Simulation summary

r2SCAN with spin–orbit coupling + Boltzmann transport with a constant relaxation time gives hexagonal YRh2Si (P6_3/mmc, hexagonal) (at the r2SCAN equilibrium geometry) (remark: the same calculation in r2SCAN missed its lab check on Hall coefficients for a constant mean free path; a component's sign depends on the scattering that is assumed; so anisotropic that a polycrystal's value can lie far from the mean) a normal Hall coefficient at 295 K (low field along a, negative for n-type conduction) of 6.96 ×10⁻¹⁰ m³/C, a low-field ordinary Hall coefficient R_H at 295 K for B ∥ c of 17.8 ×10⁻¹⁰ m³/C and a direction-averaged ordinary low-field Hall coefficient R_H at 295 K (negative for electrons) of 10.6 ×10⁻¹⁰ m³/C.